Relaxed structures from a DFT study of the aqueous oxidation of the Si-Si bond of Si(OH)3-SiH2PH2 (a cluster model of phosphorus-doped silicon) by H2O2; 3 further explicit waters, multistep oxidation

They can include metastable forms and fragments. Learned potentials proposed many of the starting structures.

The reactants' complex (15 H, 8 O, 1 P and 2 Si atoms, singlet), relaxed in B3LYP-D4 in a continuum of water:
26
pbc="F F F"
O 0.413 1.551 0.65
Si 0.74 0.063 1.319
O -0.236 -0.26 2.602
O 0.323 -1.005 0.138
Si 2.985 -0.11 1.942
P 4.332 0.065 0.116
O -2.35 -1.542 0.163
O -2.687 -0.587 1.19
O -2.342 -0.15 -2.309
O -2.308 1.688 -0.181
O 0.4 -0.31 -2.407
H 0.677 2.35 1.132
H -1.18 -0.404 2.364
H 0.447 -0.759 -0.827
H 3.367 0.967 2.894
H 3.25 -1.423 2.585
H 3.696 1.235 -0.383
H 3.566 -0.829 -0.681
H -1.356 -1.497 0.148
H -2.659 0.291 0.701
H -2.535 -0.765 -1.567
H -2.994 -0.345 -2.999
H -1.353 1.771 0.026
H -2.335 1.281 -1.072
H -0.578 -0.273 -2.538
H 0.716 -1.003 -3.006

The products' complex (15 H, 8 O, 1 P and 2 Si atoms, singlet), relaxed in B3LYP-D4 in a continuum of water:
26
pbc="F F F"
O -0.902 0.803 -0.151
Si 0.641 1.347 0.035
O 1.135 2.013 -1.358
O 0.763 2.51 1.166
Si 1.687 -1.567 0.556
P 1.169 -2.476 -1.452
O -1.75 -0.35 2.169
O 1.575 0.074 0.47
O -0.217 1.578 3.512
O 0.804 0.463 -3.525
O -1.714 -0.133 -2.618
H -1.306 0.346 0.629
H 1.076 1.46 -2.185
H 0.441 2.264 2.073
H 0.802 -2.052 1.644
H 3.093 -1.913 0.87
H -0.233 -2.498 -1.228
H 1.39 -3.806 -0.998
H -1.521 0.205 -1.712
H -2.701 -0.406 2.351
H -0.782 2.204 3.991
H -0.83 0.888 3.17
H 1.319 -0.353 -3.411
H -0.127 0.198 -3.317
H -2.399 0.457 -2.967
H -1.415 -1.255 2.282

An intermediate (15 H, 8 O, 1 P and 2 Si atoms, singlet), relaxed in B3LYP-D4 in a continuum of water:
26
pbc="F F F"
O 0.848 -0.523 0.833
Si -0.691 0.279 0.39
O 0.204 1.661 -0.002
O -0.922 -0.795 -0.907
Si -1.602 -0.201 2.53
P -1.86 -2.444 2.905
O -2.271 1.101 0.145
O -2.397 1.757 -1.177
O 2.686 -0.583 -0.847
O 1.054 -1.423 -2.661
O 2.683 1.99 -1.028
H 1.936 -0.586 -0.087
H -0.359 2.369 -0.352
H -1.777 -0.691 -1.351
H -0.68 0.259 3.61
H -2.934 0.388 2.84
H -2.498 -2.719 1.665
H -0.566 -2.825 2.452
H 0.737 -1.427 1.165
H -2.9 2.555 -0.939
H 2.169 -0.913 -1.663
H 2.847 0.413 -0.99
H 0.27 -1.202 -2.091
H 0.976 -0.851 -3.441
H 3.262 2.441 -0.395
H 1.784 1.972 -0.605

An intermediate (15 H, 8 O, 1 P and 2 Si atoms, singlet), relaxed in B3LYP-D4 in a continuum of water:
26
pbc="F F F"
O -0.842 -0.276 1.427
Si 0.296 0.255 0.331
O -0.108 -0.022 -1.268
O 0.87 -1.7 0.392
Si 2.501 0.709 1.007
P 2.608 0.201 3.226
O -1.448 2.316 0.221
O -0.035 1.975 0.413
O -1.075 2.266 -2.507
O -2.088 -1.85 -1.831
O -1.089 -3.419 0.146
H -1.443 0.425 1.722
H -0.364 0.778 -1.779
H 1.502 -1.958 -0.299
H 3.471 -0.189 0.322
H 2.927 2.109 0.741
H 1.754 1.262 3.633
H 3.81 0.911 3.492
H -1.668 -3.426 0.925
H -1.481 2.447 -0.756
H -0.488 2.928 -2.907
H -1.797 2.143 -3.144
H -1.404 -1.157 -1.662
H -2.935 -1.42 -1.638
H 0.118 -2.378 0.346
H -1.593 -2.929 -0.554
